We ran PET-MAD-S 1.6 (machine-learned potential) on orthorhombic CdIn2Te4 (cadmium indium telluride) (Ama2) and found that its energy relative to the I-4 ordering is 14.66 meV per atom.

When trigonal HfSSe (P3m1) (uniaxial strain ε = +1% along [11-20]) is calculated with PBE+D3(BJ), the lowest zone-center optical phonon frequency (negative if imaginary) is 110.5 cm^-1.

We ran r²SCAN on monoclinic NbTiSi4 (C2/m) and found that its unit-cell parameter a is 13.80 Å, its lattice constant b is 3.530 Å, its lattice constant c is 7.174 Å, its D_calc is 4.810 g/cm³, its average nearest-neighbour interatomic distance is 2.491 Å and its conventional unit cell angle β is 90.07 °.

When orthorhombic PbRuSe4 (Cmmm) is calculated with GGA-PBE, the theoretical VBM–CBM gap is 0.00 eV.